{"compound": "Co", "space_group": "Fm-3m, no. 225", "system": "migration of the O interstitial, FM, at the highest saddle point for 3D diffusion, O coordinated by 4 Co", "method": "RPBE", "vibrational energy ħω of O in the fixed host (lower of two modes across the path) [meV]": 72, "vibrational energy ħω of O in the fixed host (higher of two modes across the path) [meV]": 72}